Computed values

Compound	Space group	Method	Resistivity at 300 K [μΩ cm]
Mg7In	P-6m2	DFT (r2SCAN)	9
BaCuGe3	I4mm	DFT (r2SCAN)	15